DFT results

With r2SCAN ΔSCF on r2SCAN+rVV10 geometries, we obtain for a surface Pd atom (bonded to H and 9 Pd, and to Si of the adsorbate; 0.1 Å above the adsorbate-free surface's top heavy atom) beside reacted SiH(NMe2)3 (split into C6H18N3Si (on Pd) and H (on Pd)) on bare Pd(111) (coverage 0.95 per nm²) (remark: its lab check passed, but had no case like this; other products may be lower) a Pd 3d5/2 binding energy (referenced to the Fermi level, calibrated to one measured line) of 336.13 eV, a Pd 3d5/2 binding energy shift relative to the substrate peak of 1.04 eV, an initial-state contribution to the Pd 3d5/2 core-level shift relative to the substrate peak of 0.40 eV and a Pd 3d5/2 core-level shift from the substrate line (final-state part only) of 0.64 eV.